{"formula": "NiFeZr6", "sg": "I4/mmm, No. 139", "xc": "PBEsol+DMFT", "maximum long-time d-shell magnetic moment in the paramagnetic phase [μB]": 0.617, "max. instantaneous d moment [μB]": 1.823, "quasiparticle mass enhancement factor m*/mb": 1.252}